compound  space group  case  theory  density of states N(E) averaged over approximately EF ± 0.4 eV [states/eV per atom]  strain energy [meV/atom]  average of the two in-plane principal stresses (tension taken as positive) [GPa]
Al6 Co4 Nb1 Ta1  I4/mmm  -1% biaxial strain in the (100) plane  PBEsol  0.516  2.592  -3.249